Compound  Space group  Theory  Result
tetragonal Al8AgY2  P4/mmm  r2SCAN meta-GGA  ħω_p 4.71 eV; r.m.s. Fermi speed 7.15 ×10⁵ m/s; λ × ρ0 17.2 ×10⁻¹⁶ Ω m²; smallest principal plasma frequency 3.19 eV; maximum Drude plasma frequency 5.30 eV; ρλ product along the best axis 14.2 ×10⁻¹⁶ Ω m²
orthorhombic SnNiS  Pca21  r2SCAN meta-GGA  ħω_p 0.84 eV; r.m.s. Fermi speed 2.15 ×10⁵ m/s; λ × ρ0 157 ×10⁻¹⁶ Ω m²; smallest principal plasma frequency 0.63 eV; maximum Drude plasma frequency 1.03 eV; ρλ product along the best axis 111 ×10⁻¹⁶ Ω m²
BaSr2Ag2Sn2  R-3m  r2SCAN meta-GGA  ħω_p 0.88 eV; r.m.s. Fermi speed 3.00 ×10⁵ m/s; λ × ρ0 202 ×10⁻¹⁶ Ω m²; smallest principal plasma frequency 0.82 eV; maximum Drude plasma frequency 0.92 eV; ρλ product along the best axis 192 ×10⁻¹⁶ Ω m²
orthorhombic Au2Eu  Imma  r2SCAN meta-GGA  ħω_p 4.04 eV; r.m.s. Fermi speed 6.06 ×10⁵ m/s; λ × ρ0 19.9 ×10⁻¹⁶ Ω m²; smallest principal plasma frequency 3.53 eV; maximum Drude plasma frequency 4.43 eV; ρλ product along the best axis 16.1 ×10⁻¹⁶ Ω m²
rhombohedral Ga2Cu2Sc2Y  R-3m  r2SCAN meta-GGA  ħω_p 2.18 eV; r.m.s. Fermi speed 3.36 ×10⁵ m/s; λ × ρ0 36.6 ×10⁻¹⁶ Ω m²; smallest principal plasma frequency 1.84 eV; maximum Drude plasma frequency 2.34 eV; ρλ product along the best axis 31.8 ×10⁻¹⁶ Ω m²
tetragonal CuRuYSi2  I-4m2  r2SCAN meta-GGA  ħω_p 3.71 eV; r.m.s. Fermi speed 4.48 ×10⁵ m/s; λ × ρ0 17.3 ×10⁻¹⁶ Ω m²; smallest principal plasma frequency 3.57 eV; maximum Drude plasma frequency 3.99 eV; ρλ product along the best axis 16.9 ×10⁻¹⁶ Ω m²
NiPdAuZn  F-43m  r2SCAN meta-GGA  ħω_p 4.89 eV; r.m.s. Fermi speed 4.97 ×10⁵ m/s; λ × ρ0 10.7 ×10⁻¹⁶ Ω m²
tetragonal Zn6Au2Ca  P4/mmm  r2SCAN meta-GGA  ħω_p 7.11 eV; r.m.s. Fermi speed 10.8 ×10⁵ m/s; λ × ρ0 11.1 ×10⁻¹⁶ Ω m²; smallest principal plasma frequency 6.09 eV; maximum Drude plasma frequency 7.57 eV; ρλ product along the best axis 9.79 ×10⁻¹⁶ Ω m²
tetragonal RhNbHf2  P4/mmm  r2SCAN meta-GGA  ħω_p 5.50 eV; r.m.s. Fermi speed 4.67 ×10⁵ m/s; λ × ρ0 8.21 ×10⁻¹⁶ Ω m²; smallest principal plasma frequency 5.10 eV; maximum Drude plasma frequency 6.21 eV; ρλ product along the best axis 6.67 ×10⁻¹⁶ Ω m²
monoclinic Pd4Ni3  C2/m  r2SCAN meta-GGA  ħω_p 5.17 eV; r.m.s. Fermi speed 3.68 ×10⁵ m/s; λ × ρ0 9.53 ×10⁻¹⁶ Ω m²; smallest principal plasma frequency 5.01 eV; maximum Drude plasma frequency 5.43 eV; ρλ product along the best axis 8.43 ×10⁻¹⁶ Ω m²
monoclinic La4SiTeS2  P2/m  r²SCAN+rVV10  ħω_p 3.31 eV; r.m.s. Fermi speed 5.51 ×10⁵ m/s; λ × ρ0 25.9 ×10⁻¹⁶ Ω m²; smallest principal plasma frequency 2.90 eV; maximum Drude plasma frequency 3.72 eV; ρλ product along the best axis 21.8 ×10⁻¹⁶ Ω m²
Mg4Rh2SnSi  P-6m2  r2SCAN meta-GGA  ħω_p 5.08 eV; r.m.s. Fermi speed 8.33 ×10⁵ m/s; λ × ρ0 17.1 ×10⁻¹⁶ Ω m²; smallest principal plasma frequency 1.63 eV; maximum Drude plasma frequency 6.12 eV; ρλ product along the best axis 12.2 ×10⁻¹⁶ Ω m²
tetragonal In2RhNiLa  P4/nmm  r2SCAN meta-GGA  ħω_p 3.53 eV; r.m.s. Fermi speed 4.19 ×10⁵ m/s; λ × ρ0 17.9 ×10⁻¹⁶ Ω m²; smallest principal plasma frequency 2.98 eV; maximum Drude plasma frequency 3.77 eV; ρλ product along the best axis 15.6 ×10⁻¹⁶ Ω m²
orthorhombic ZnMg5Sc6  Cmmm  r2SCAN meta-GGA  ħω_p 3.30 eV; r.m.s. Fermi speed 3.10 ×10⁵ m/s; λ × ρ0 15.4 ×10⁻¹⁶ Ω m²; smallest principal plasma frequency 2.98 eV; maximum Drude plasma frequency 3.51 eV; ρλ product along the best axis 13.7 ×10⁻¹⁶ Ω m²
tetragonal Sn2InY2  P4/mbm  r2SCAN meta-GGA  ħω_p 3.49 eV; r.m.s. Fermi speed 5.17 ×10⁵ m/s; λ × ρ0 21.7 ×10⁻¹⁶ Ω m²
hexagonal Zn3Pd2Zr  P6/mmm  r2SCAN meta-GGA  ħω_p 4.55 eV; r.m.s. Fermi speed 4.50 ×10⁵ m/s; λ × ρ0 12.6 ×10⁻¹⁶ Ω m²; smallest principal plasma frequency 4.00 eV; maximum Drude plasma frequency 5.50 eV; ρλ product along the best axis 9.43 ×10⁻¹⁶ Ω m²
tetragonal Zn4Ag5Mg  P4/mmm  r2SCAN meta-GGA  ħω_p 8.41 eV; r.m.s. Fermi speed 13.5 ×10⁵ m/s; λ × ρ0 9.63 ×10⁻¹⁶ Ω m²; smallest principal plasma frequency 7.68 eV; maximum Drude plasma frequency 8.75 eV; ρλ product along the best axis 8.86 ×10⁻¹⁶ Ω m²
Y2Fe5Ni3B2  P6mm  r2SCAN meta-GGA  ħω_p 2.02 eV; r.m.s. Fermi speed 2.25 ×10⁵ m/s; λ × ρ0 30.5 ×10⁻¹⁶ Ω m²; smallest principal plasma frequency 1.04 eV; maximum Drude plasma frequency 2.36 eV; ρλ product along the best axis 23.7 ×10⁻¹⁶ Ω m²
rhombohedral Ga6Zn2Cu  R3  r2SCAN meta-GGA  ħω_p 6.94 eV; r.m.s. Fermi speed 10.3 ×10⁵ m/s; λ × ρ0 11.4 ×10⁻¹⁶ Ω m²; smallest principal plasma frequency 6.79 eV; maximum Drude plasma frequency 7.02 eV; ρλ product along the best axis 11.4 ×10⁻¹⁶ Ω m²
rhombohedral In2PbNaI6  R3  r²SCAN+rVV10  ħω_p 1.49 eV; r.m.s. Fermi speed 3.18 ×10⁵ m/s; λ × ρ0 76.3 ×10⁻¹⁶ Ω m²; smallest principal plasma frequency 0.88 eV; maximum Drude plasma frequency 1.71 eV; ρλ product along the best axis 60.8 ×10⁻¹⁶ Ω m²
trigonal AlHf3CN  P-3m1  r2SCAN meta-GGA  ħω_p 3.06 eV; r.m.s. Fermi speed 4.00 ×10⁵ m/s; λ × ρ0 22.5 ×10⁻¹⁶ Ω m²; smallest principal plasma frequency 1.81 eV; maximum Drude plasma frequency 3.52 eV; ρλ product along the best axis 17.4 ×10⁻¹⁶ Ω m²
tetragonal CoCaGe3  I4mm  r2SCAN meta-GGA  ħω_p 3.85 eV; r.m.s. Fermi speed 5.32 ×10⁵ m/s; λ × ρ0 18.2 ×10⁻¹⁶ Ω m²; smallest principal plasma frequency 3.40 eV; maximum Drude plasma frequency 4.62 eV; ρλ product along the best axis 13.0 ×10⁻¹⁶ Ω m²
W2B3  Imm2  r2SCAN meta-GGA  ħω_p 5.61 eV; r.m.s. Fermi speed 6.81 ×10⁵ m/s; λ × ρ0 11.0 ×10⁻¹⁶ Ω m²; smallest principal plasma frequency 5.40 eV; maximum Drude plasma frequency 5.80 eV; ρλ product along the best axis 10.0 ×10⁻¹⁶ Ω m²
tetragonal LaBa4S5  I4/m  r²SCAN+rVV10  ħω_p 2.47 eV; r.m.s. Fermi speed 5.24 ×10⁵ m/s; λ × ρ0 43.1 ×10⁻¹⁶ Ω m²; smallest principal plasma frequency 2.35 eV; maximum Drude plasma frequency 2.69 eV; ρλ product along the best axis 36.8 ×10⁻¹⁶ Ω m²
hexagonal GaMgLi4  P6/mmm  r2SCAN meta-GGA  ħω_p 5.23 eV; r.m.s. Fermi speed 7.21 ×10⁵ m/s; λ × ρ0 13.7 ×10⁻¹⁶ Ω m²; smallest principal plasma frequency 4.74 eV; maximum Drude plasma frequency 5.46 eV; ρλ product along the best axis 12.7 ×10⁻¹⁶ Ω m²
orthorhombic Sn3LaBa  Cmcm  r2SCAN meta-GGA  ħω_p 2.25 eV; r.m.s. Fermi speed 3.77 ×10⁵ m/s; λ × ρ0 40.5 ×10⁻¹⁶ Ω m²; smallest principal plasma frequency 1.48 eV; maximum Drude plasma frequency 3.03 eV; ρλ product along the best axis 22.9 ×10⁻¹⁶ Ω m²
orthorhombic CoLa2N3  Immm  r2SCAN meta-GGA  ħω_p 2.62 eV; r.m.s. Fermi speed 4.00 ×10⁵ m/s; λ × ρ0 30.3 ×10⁻¹⁶ Ω m²; smallest principal plasma frequency 0.72 eV; maximum Drude plasma frequency 4.27 eV; ρλ product along the best axis 12.0 ×10⁻¹⁶ Ω m²
tetragonal AuRh3Y2Ge4  P-4m2  r2SCAN meta-GGA  ħω_p 4.25 eV; r.m.s. Fermi speed 4.83 ×10⁵ m/s; λ × ρ0 13.8 ×10⁻¹⁶ Ω m²; smallest principal plasma frequency 2.46 eV; maximum Drude plasma frequency 4.90 eV; ρλ product along the best axis 10.3 ×10⁻¹⁶ Ω m²
orthorhombic Cr4AsP3  Pmm2  r2SCAN meta-GGA  ħω_p 2.45 eV; r.m.s. Fermi speed 3.13 ×10⁵ m/s; λ × ρ0 28.4 ×10⁻¹⁶ Ω m²; smallest principal plasma frequency 1.84 eV; maximum Drude plasma frequency 2.99 eV; ρλ product along the best axis 19.8 ×10⁻¹⁶ Ω m²
tetragonal Ga4La3Ge  I4/mcm  r2SCAN meta-GGA  ħω_p 2.77 eV; r.m.s. Fermi speed 3.80 ×10⁵ m/s; λ × ρ0 27.3 ×10⁻¹⁶ Ω m²; smallest principal plasma frequency 2.57 eV; maximum Drude plasma frequency 2.86 eV; ρλ product along the best axis 26.9 ×10⁻¹⁶ Ω m²
monoclinic GaMg3Ba  P21/m  r2SCAN meta-GGA  ħω_p 3.05 eV; r.m.s. Fermi speed 4.29 ×10⁵ m/s; λ × ρ0 25.2 ×10⁻¹⁶ Ω m²; smallest principal plasma frequency 2.01 eV; maximum Drude plasma frequency 3.77 eV; ρλ product along the best axis 17.5 ×10⁻¹⁶ Ω m²
monoclinic Au2Ag5Te4  C2/m  r²SCAN+rVV10  ħω_p 2.03 eV; r.m.s. Fermi speed 3.88 ×10⁵ m/s; λ × ρ0 49.5 ×10⁻¹⁶ Ω m²; smallest principal plasma frequency 0.83 eV; maximum Drude plasma frequency 2.97 eV; ρλ product along the best axis 24.5 ×10⁻¹⁶ Ω m²